{"formula": "a-InGaZnO4 model prepared by cooling at 270 K/ps", "case": "O vacancy (charge +1; the missing O was bonded to 2 In and 1 Ga; nearest metals Ga at 1.8 Å, In at 2.0 Å, In at 2.5 Å, Ga at 3.5 Å and In at 3.5 Å)", "xc": "HSE", "remark": "not checked against measurements; a learned potential made the glass", "energy of charge state q minus the mean energy of states q−1 and q+1 (q is never stable when positive) [eV]": 0.58}